DFT results

GaAlB2As4 [Amm2, no. 38], mercury-on-gallium substitution, site fraction 1/4 by DFT-r2SCAN => substitutional energy 1.71 eV
Cr2NiB2 [Immm, no. 71] by DFT-PBEsol => minimum optical phonon frequency ω_min at the Γ point (imaginary modes negative) 206.7 cm-1
BaFe2Al9 [P6/mmm], neutral C interstitial, 24-atom cell, from the pure elements by DFT-PBEsol => ΔE_f 2.36 eV
Au6Zn8Ga [R-3, no. 148] by PET-OMAD-S (machine-learned potential) => V/N 17.0 Å³ per atom
ScIn3Al3N7 [Cm, no. 8] by MACE-MPA-0 (machine-learned potential) => bulk modulus K 136 GPa
MgVN2 [R-3m, no. 166], (11-20)-oriented surface, thickness t = 8.7 Å by DFT-r2SCAN => surface energy 2.11 J m-2
Ni2AuIn2 [P4/mbm], (100) surface, 6.9 Å film by vdW-DF3-opt2 => density of electronic states g(E) within roughly 0.2 eV on either side of the Fermi level 0.665 states/eV per atom
Ti3TlC [Pm-3m] by DFT-HSE06 => V/N 15.0 Å³ per atom
TaFeGe [P6_3mc, no. 186] by PBEsol+DMFT => maximum dynamically screened moment of a d shell in the paramagnetic state 0.736 μ_B, largest unscreened (instantaneous) d-shell local moment 1.845 μ_B
Mg2LaPd2 [I4/mmm] by rVV10 => density of electronic states g(E) within roughly 0.2 eV on either side of the Fermi level 0.480 states/eV per atom
BaPdN [P4_2/mmc, no. 131] by DFT-r2SCAN => a-axis lattice constant 3.916 Å, cell parameter along the c axis 8.220 Å
CaScSn6 [P4/mmm] by DFT-HSE06 => density of electronic states g(E) within roughly 0.4 eV on either side of the Fermi level 0.387 states/eV per atom